Computed values

Task: estimate the GGA-PBE result for the (100) surface of HfSnO4 (C2/m) (15.8 Å film).
Answer: surface energy σ 1.2 J/m^2

Q: What does GGA-PBE give for Ni$_{2}$AuAg (C2/m, No. 12)?
A: The DOS within ~0.2 eV of E$_{F}$ is 1.173 states/eV per atom, the ⟨v$_{F}$⟩ is 2.808 10⁵ m/s, the spin polarization ratio near the Fermi energy is -63.04 % and the largest local spin magnetic moment μ$_{spin}$ is 0.460 Bohr magnetons.